Relaxed structures from a DFT study of atomic Si adsorbed on Si-terminated NiSi2(111) precovered with 5.2 CH3 per nm²

They can include metastable forms and reference structures, such as a clean host or a free molecule. Learned potentials proposed many of the starting structures, and made any amorphous part.

A slab (C6H18Ni36Si73), relaxed in rev-vdW-DF2 with the first 54 atoms held:
133
Lattice="11.5344 0 0 -5.7672 9.9891 0 0 0 27.5" pbc="T T F"
Si 0 2.22 6
Si 3.845 2.22 6
Si 7.69 2.22 6
Si -1.922 5.55 6
Si 1.922 5.55 6
Si 5.767 5.55 6
Si -3.845 8.879 6
Si 0 8.879 6
Si 3.845 8.879 6
Ni 1.922 1.11 6.785
Ni 5.767 1.11 6.785
Ni 9.612 1.11 6.785
Ni 0 4.44 6.785
Ni 3.845 4.44 6.785
Ni 7.69 4.44 6.785
Ni -1.922 7.769 6.785
Ni 1.922 7.769 6.785
Ni 5.767 7.769 6.785
Si 0 0 7.57
Si 3.845 0 7.57
Si 7.69 0 7.57
Si -1.922 3.33 7.57
Si 1.922 3.33 7.57
Si 5.767 3.33 7.57
Si -3.845 6.659 7.57
Si 0 6.659 7.57
Si 3.845 6.659 7.57
Si 1.922 1.11 9.139
Si 5.767 1.11 9.139
Si 9.612 1.11 9.139
Si 0 4.44 9.139
Si 3.845 4.44 9.139
Si 7.69 4.44 9.139
Si -1.922 7.769 9.139
Si 1.922 7.769 9.139
Si 5.767 7.769 9.139
Ni 0 0 9.924
Ni 3.845 0 9.924
Ni 7.69 0 9.924
Ni -1.922 3.33 9.924
Ni 1.922 3.33 9.924
Ni 5.767 3.33 9.924
Ni -3.845 6.659 9.924
Ni 0 6.659 9.924
Ni 3.845 6.659 9.924
Si 0 2.22 10.709
Si 3.845 2.22 10.709
Si 7.69 2.22 10.709
Si -1.922 5.55 10.709
Si 1.922 5.55 10.709
Si 5.767 5.55 10.709
Si -3.845 8.879 10.709
Si 0 8.879 10.709
Si 3.845 8.879 10.709
Si -1.903 3.312 12.282
Si 1.958 3.311 12.283
Si 5.795 3.318 12.299
Si -3.828 6.65 12.297
Si 0.024 6.652 12.282
Si 3.882 6.651 12.297
Si -5.74 9.962 12.297
Si -1.898 9.972 12.299
Si 1.949 9.974 12.3
Ni 0.03 2.192 13.008
Ni 3.877 2.202 13.036
Ni 7.718 2.206 13.038
Ni -1.907 5.539 13.009
Ni 1.96 5.541 13.008
Ni 0.026 8.863 13.038
Ni 5.796 5.527 13.069
Ni -3.811 8.867 13.069
Ni 3.863 8.87 13.069
Si 0.028 4.424 13.737
Si 1.947 1.102 13.841
Si 5.798 1.093 13.803
Si 9.648 1.103 13.836
Si 3.863 4.425 13.838
Si 7.727 4.426 13.842
Si -1.892 7.743 13.838
Si 1.947 7.744 13.839
Si 5.793 7.755 13.829
Si 0.052 2.191 15.428
Si -1.879 5.522 15.427
Si 1.972 5.527 15.428
Si 3.897 2.193 15.497
Si 7.733 2.193 15.495
Si 0.045 8.858 15.495
Si 5.814 5.512 15.564
Si -3.785 8.857 15.564
Si 3.882 8.861 15.562
Ni 0.048 4.413 15.947
Ni 5.816 1.084 16.037
Ni 1.967 1.113 16.105
Ni 9.667 1.119 16.098
Ni 3.86 4.405 16.1
Ni 7.764 4.403 16.104
Ni -1.851 7.72 16.099
Ni 1.945 7.725 16.103
Ni 5.812 7.746 16.074
Si 5.81 3.29 16.939
Si -1.863 9.971 16.939
Si 1.96 9.971 16.935
Si 0.045 0 16.959
Si -1.82 3.339 17.021
Si 1.91 3.34 17.032
Si -3.783 6.627 16.956
Si 0.044 6.568 17.02
Si 3.87 6.622 16.959
Si 0.045 4.414 18.366
C 5.791 3.299 18.841
C -1.867 9.965 18.841
C 1.963 9.984 18.837
C 0.018 0.059 18.861
C -3.728 6.625 18.858
C 3.832 6.587 18.861
H 4.214 0.957 19.225
H 8.054 0.978 19.209
H 0.27 1.079 19.189
H 6.478 2.536 19.234
H 4.774 3.101 19.212
H 6.118 4.278 19.216
H -2.96 5.911 19.192
H 4.552 5.851 19.244
H 2.824 6.297 19.195
H -3.464 7.623 19.233
H -1.185 9.19 19.221
H 2.65 9.217 19.22
H -2.878 9.76 19.216
H 0.957 9.762 19.22
H 4.784 9.797 19.239
H 6.833 6.338 19.282
H 4.084 7.573 19.279
H -5.026 9.339 19.288

A slab (C6H18Ni36Si73), relaxed in rev-vdW-DF2 with the first 54 atoms held:
133
Lattice="11.5344 0 0 -5.7672 9.9891 0 0 0 27.5" pbc="T T F"
Si 0 2.22 6
Si 3.845 2.22 6
Si 7.69 2.22 6
Si -1.922 5.55 6
Si 1.922 5.55 6
Si 5.767 5.55 6
Si -3.845 8.879 6
Si 0 8.879 6
Si 3.845 8.879 6
Ni 1.922 1.11 6.785
Ni 5.767 1.11 6.785
Ni 9.612 1.11 6.785
Ni 0 4.44 6.785
Ni 3.845 4.44 6.785
Ni 7.69 4.44 6.785
Ni -1.922 7.769 6.785
Ni 1.922 7.769 6.785
Ni 5.767 7.769 6.785
Si 0 0 7.57
Si 3.845 0 7.57
Si 7.69 0 7.57
Si -1.922 3.33 7.57
Si 1.922 3.33 7.57
Si 5.767 3.33 7.57
Si -3.845 6.659 7.57
Si 0 6.659 7.57
Si 3.845 6.659 7.57
Si 1.922 1.11 9.139
Si 5.767 1.11 9.139
Si 9.612 1.11 9.139
Si 0 4.44 9.139
Si 3.845 4.44 9.139
Si 7.69 4.44 9.139
Si -1.922 7.769 9.139
Si 1.922 7.769 9.139
Si 5.767 7.769 9.139
Ni 0 0 9.924
Ni 3.845 0 9.924
Ni 7.69 0 9.924
Ni -1.922 3.33 9.924
Ni 1.922 3.33 9.924
Ni 5.767 3.33 9.924
Ni -3.845 6.659 9.924
Ni 0 6.659 9.924
Ni 3.845 6.659 9.924
Si 0 2.22 10.709
Si 3.845 2.22 10.709
Si 7.69 2.22 10.709
Si -1.922 5.55 10.709
Si 1.922 5.55 10.709
Si 5.767 5.55 10.709
Si -3.845 8.879 10.709
Si 0 8.879 10.709
Si 3.845 8.879 10.709
Si -1.904 3.313 12.282
Si 1.957 3.309 12.283
Si 5.794 3.317 12.299
Si 3.883 6.65 12.297
Si -3.828 6.65 12.297
Si 0.026 6.652 12.282
Si -5.741 9.961 12.297
Si -1.898 9.972 12.299
Si 1.949 9.974 12.3
Ni 0.027 2.192 13.008
Ni 3.877 2.201 13.036
Ni 7.717 2.206 13.038
Ni -1.905 5.541 13.009
Ni 1.961 5.538 13.009
Ni 0.026 8.862 13.038
Ni 5.796 5.527 13.069
Ni -3.811 8.866 13.069
Ni 3.863 8.869 13.068
Si 0.028 4.423 13.737
Si 1.945 1.102 13.838
Si 5.798 1.092 13.803
Si 9.647 1.102 13.839
Si 3.864 4.423 13.841
Si 7.728 4.427 13.838
Si -1.892 7.744 13.842
Si 1.947 7.742 13.836
Si 5.793 7.755 13.828
Si 0.046 2.189 15.428
Si -1.877 5.526 15.427
Si 1.974 5.521 15.429
Si 3.896 2.19 15.497
Si 7.732 2.192 15.495
Si 0.045 8.856 15.495
Si 5.817 5.51 15.564
Si -3.788 8.858 15.564
Si 3.879 8.857 15.561
Ni 0.048 4.412 15.947
Ni 5.815 1.082 16.038
Ni 1.962 1.115 16.1
Ni 9.663 1.114 16.102
Ni 3.865 4.401 16.104
Ni 7.769 4.403 16.099
Ni -1.852 7.723 16.104
Ni 1.943 7.718 16.098
Ni 5.811 7.744 16.073
Si 5.813 3.288 16.939
Si -1.865 9.972 16.939
Si 1.958 9.967 16.934
Si -1.821 3.338 17.02
Si 1.908 3.337 17.033
Si -3.785 6.624 16.957
Si 0.044 6.567 17.021
Si 3.868 6.622 16.959
Si -5.721 9.987 16.959
Si 0.043 4.413 18.366
C 5.814 3.295 18.841
C -1.88 9.98 18.841
C 1.956 9.962 18.836
C 0.063 0.051 18.861
C -3.758 6.58 18.858
C 3.806 6.618 18.861
H 3.547 0.968 19.216
H 7.426 0.96 19.218
H -0.196 1.067 19.193
H 5.122 2.532 19.224
H 6.827 3.093 19.222
H 5.485 4.273 19.216
H 7.053 5.843 19.234
H 3.05 5.889 19.191
H -2.753 6.285 19.195
H 3.521 7.61 19.237
H -2.559 9.202 19.216
H 1.26 9.199 19.215
H 2.963 9.74 19.215
H -4.704 9.794 19.241
H -0.874 9.771 19.231
H 4.782 6.348 19.287
H -4.01 7.563 19.281
H 5.11 9.324 19.283

A slab (C6H18Ni36Si73), relaxed in rev-vdW-DF2 with the first 54 atoms held:
133
Lattice="11.5344 0 0 -5.7672 9.9891 0 0 0 27.5" pbc="T T F"
Si 0 2.22 6
Si 3.845 2.22 6
Si 7.69 2.22 6
Si -1.922 5.55 6
Si 1.922 5.55 6
Si 5.767 5.55 6
Si -3.845 8.879 6
Si 0 8.879 6
Si 3.845 8.879 6
Ni 1.922 1.11 6.785
Ni 5.767 1.11 6.785
Ni 9.612 1.11 6.785
Ni 0 4.44 6.785
Ni 3.845 4.44 6.785
Ni 7.69 4.44 6.785
Ni -1.922 7.769 6.785
Ni 1.922 7.769 6.785
Ni 5.767 7.769 6.785
Si 0 0 7.57
Si 3.845 0 7.57
Si 7.69 0 7.57
Si -1.922 3.33 7.57
Si 1.922 3.33 7.57
Si 5.767 3.33 7.57
Si -3.845 6.659 7.57
Si 0 6.659 7.57
Si 3.845 6.659 7.57
Si 1.922 1.11 9.139
Si 5.767 1.11 9.139
Si 9.612 1.11 9.139
Si 0 4.44 9.139
Si 3.845 4.44 9.139
Si 7.69 4.44 9.139
Si -1.922 7.769 9.139
Si 1.922 7.769 9.139
Si 5.767 7.769 9.139
Ni 0 0 9.924
Ni 3.845 0 9.924
Ni 7.69 0 9.924
Ni -1.922 3.33 9.924
Ni 1.922 3.33 9.924
Ni 5.767 3.33 9.924
Ni -3.845 6.659 9.924
Ni 0 6.659 9.924
Ni 3.845 6.659 9.924
Si 0 2.22 10.709
Si 3.845 2.22 10.709
Si 7.69 2.22 10.709
Si -1.922 5.55 10.709
Si 1.922 5.55 10.709
Si 5.767 5.55 10.709
Si -3.845 8.879 10.709
Si 0 8.879 10.709
Si 3.845 8.879 10.709
Si -1.904 3.313 12.282
Si 1.957 3.309 12.283
Si 5.795 3.317 12.299
Si 3.883 6.65 12.297
Si -3.828 6.65 12.297
Si 0.026 6.652 12.282
Si -5.741 9.961 12.297
Si -1.898 9.972 12.299
Si 1.949 9.974 12.3
Ni 0.027 2.192 13.008
Ni 3.877 2.201 13.036
Ni 7.717 2.206 13.038
Ni -1.905 5.541 13.009
Ni 1.961 5.538 13.008
Ni 0.027 8.862 13.038
Ni 5.796 5.527 13.069
Ni -3.811 8.867 13.069
Ni 3.863 8.869 13.069
Si 0.028 4.424 13.737
Si 1.945 1.102 13.838
Si 5.798 1.093 13.803
Si 9.647 1.102 13.839
Si 3.865 4.423 13.841
Si 7.728 4.427 13.838
Si -1.892 7.744 13.841
Si 1.947 7.742 13.836
Si 5.793 7.755 13.828
Si 0.047 2.19 15.428
Si -1.876 5.526 15.427
Si 1.975 5.52 15.428
Si 3.896 2.19 15.497
Si 7.733 2.192 15.495
Si 0.046 8.856 15.495
Si 5.818 5.51 15.564
Si -3.787 8.858 15.564
Si 3.88 8.857 15.561
Ni 0.048 4.412 15.947
Ni 5.816 1.082 16.037
Ni 1.963 1.115 16.1
Ni 9.664 1.114 16.103
Ni 3.866 4.401 16.105
Ni 7.77 4.403 16.099
Ni -1.852 7.723 16.104
Ni 1.944 7.718 16.098
Ni 5.812 7.744 16.073
Si 5.814 3.288 16.938
Si -1.864 9.972 16.938
Si 1.959 9.967 16.934
Si -1.82 3.338 17.02
Si 1.91 3.337 17.033
Si -3.784 6.624 16.956
Si 0.045 6.566 17.021
Si 3.869 6.622 16.958
Si -5.721 9.987 16.959
Si 0.046 4.412 18.366
C 5.818 3.295 18.841
C -1.88 9.977 18.84
C 1.954 9.962 18.837
C 0.063 0.051 18.86
C -3.758 6.581 18.858
C 3.808 6.622 18.86
H 3.564 0.97 19.217
H 7.407 0.955 19.218
H -0.194 1.069 19.192
H 5.129 2.53 19.225
H 6.832 3.097 19.22
H 5.485 4.272 19.216
H 7.054 5.843 19.233
H 3.042 5.905 19.192
H -2.753 6.287 19.196
H 3.538 7.619 19.235
H -2.573 9.211 19.213
H 1.269 9.188 19.214
H -0.878 9.748 19.23
H -4.704 9.792 19.241
H 2.963 9.756 19.217
H 4.781 6.339 19.286
H -4.012 7.564 19.28
H 5.108 9.326 19.282
